Calculated properties

With DFT-PBE, we obtain for SrEuAl8 [Cmmm] (-4.5% (001) biaxial strain) a unit-cell edge length a of 5.944 Å, a lattice constant b of 10.73 Å, a lattice parameter c of 6.489 Å, a mass density of 3.655 g cm⁻³, an average nearest-neighbor distance of 2.693 Å and a shortest Eu–X distance (X in the first shell) of 3.222 Å.